Simulation summary

## VNi4Pd (space group F-43m)
r2SCAN meta-GGA results
shear modulus of elasticity: 108 GPa
tensile modulus: 278 GPa
Poisson ratio (ν): 0.28
ρ_calc: 9.32 g/cm3
bulk modulus under hydrostatic loading: 213 GPa
universal anisotropy index A^U: 0.05

## huntite-type NdGa3(BO3)4
r2SCAN meta-GGA results
bulk modulus under hydrostatic loading: 183 GPa

## Ca2ZnGa7 (space group P-4m2)
r2SCAN meta-GGA results
intensity reflection coefficient at 450 nm: 63 %
intensity reflection coefficient at 550 nm: 60 %
intensity reflection coefficient at 633 nm: 58 %
intensity reflection coefficient at 650 nm: 57 %

## Cu3TaSe3S (space group R3m)
r2SCAN shifted to the HSE06 gap results
calculated onset energy in excess of the band gap Eg: 0.61 eV
photon energy at which the direct absorption coefficient reaches 10 μm⁻¹: 3.29 eV
α_dir(589 nm): 0.00 per μm
ideal PCE at 0.5 μm absorber thickness (direct transitions only): 2.6 %

## Sn2TeSe3 (space group Pmn21), 119Sn Mössbauer resonance
r2SCAN+rVV10 results
average isomer shift relative to CaSnO3 or SnO2: 1.49 mm/s

## Au3ZnSb2 (space group I4/mmm)
r2SCAN meta-GGA results
real part of the relative permittivity at 633 nm: -24
dielectric loss factor ε″ at 633 nm wavelength: 17

## LaMgPdAg (space group R3m)
r2SCAN meta-GGA results
ħω_p: 4.51 eV
square root of the mean-square Fermi velocity: 5.68 ×10⁵ m/s
ρλ: 15.1 ×10⁻¹⁶ Ω m²
minimum plasma frequency: 3.10 eV
highest plasma frequency ωp in any direction: 5.07 eV
electrical resistivity times electron mean free path (ρ·λ) for transport along the best axis: 12.2 ×10⁻¹⁶ Ω m²

## MnCuAuZn (space group F-43m)
r2SCAN meta-GGA results
volume-normalised absorption cross-section of a small spherical particle in water over 400–700 nm: 28 μm²/μm³
volume-normalised absorption cross-section of a small spherical particle in water over 700–1350 nm: 4.4 μm²/μm³

## KCO2N5 (space group P21/c)
r2SCAN meta-GGA results
per-atom electron population of the occupied K(3p) states: 6.0
K 3p-band center vs. VBM (occupied states): -10.62 eV
per-atom electron population of the occupied C(2p) states: 2.1
C 2p-band center vs. VBM (occupied states): -4.54 eV
per-atom electron population of the occupied O(2p) states: 4.4
O 2p-band center vs. VBM (occupied states): -2.93 eV

## Ba2Pt5P (space group I4mm)
r2SCAN meta-GGA results
C11: 171 GPa
C12: 91.5 GPa
C13: 82.7 GPa
C33: 167 GPa
C44: 45.2 GPa
C66: 29.4 GPa

## Li5Cu(PO4)2 (space group Pm)
r2SCAN meta-GGA results
hole effective mass mh* at 5° from the (100) normal: 3.4 mₑ
mh* (∥ b): 5.5 mₑ
hole mass 5° off the c-axis: 43 mₑ

## LiAu2Zn2 (space group C2/m)
r2SCAN meta-GGA results
intensity reflection coefficient at 450 nm: 69 %
intensity reflection coefficient at 550 nm: 68 %
intensity reflection coefficient at 633 nm: 75 %
intensity reflection coefficient at 650 nm: 76 %